Simulation summary

## free-standing (110) slab of tetragonal (P42/nmc) Hf0.5Zr0.5O2 with 6 cation layers, indexed on a 3.6 × 3.6 × 5.2 Å cell, Hf and Zr in alternate planes, with 2 H2O taken up on each face per 26 Å² cell
HSE06 on r2SCAN+rVV10 geometries results
remark: not checked against measurements; it may have no barrier to the lower form; sensitive to the arrangement of H; only metastable; the k-mesh can miss a band edge
electron affinity E_vac − EC (bulk EC, avg. of both faces): 0.81 eV

## free-standing ZrO2 slab (parent phase: polar orthorhombic Pca21, orientation: (110), cation layers: 8), polar axis c, with 3 HF taken up on each face per 37 Å² cell
one-shot HSE06 on r2SCAN+rVV10 orbitals and geometries results
remark: not checked against measurements; sensitive to the arrangement of H; the k-mesh can miss a band edge
electron affinity E_vac − EC (bulk EC, avg. of both faces): 3.00 eV

## freestanding (010)-oriented monoclinic HfO2 (P21/c) thin film with a thickness of 6 cation layers, at -1.5% biaxial strain, bare
one-shot HSE06 on r2SCAN+rVV10 orbitals and geometries results
remark: not checked against measurements; the k-mesh can miss a band edge
electron affinity E_vac − EC (bulk EC, avg. of both faces): 3.27 eV